Calculated properties

MnNi4 in I4/mmm, no. 139 by DFT-LDA → net magnetic moment 1.00 μB per atom [lab value: Ni0.8Mn0.2 (alloy): saturation moment per atom = 0.43 μB (96 K, at elevated temperature, not extrapolated to 0 K, magnetization)]